Compound & Case & Functional & Remark & Calculated ΔE_g (undoped host, same hole density, jellium background) [eV] & Optical mass of the pristine host at the same hole density with compensating jellium [m0] & Unscreened plasma energy of the pristine host with as many holes and a uniform compensating background charge [eV] \\
\hline
HfS2:N (space group P-3m1) with N substituting 5.56% of S, [N_S] = 1.7×10²¹ cm⁻³ & layered bulk, neutral dopants in a periodic supercell, undoped r2SCAN+rVV10 lattice parameters, without SOC & r2SCAN on r2SCAN+rVV10 geometries & the same calculation in HSE06 missed its lab check & 0.055 & 0.894 & 1.60 \\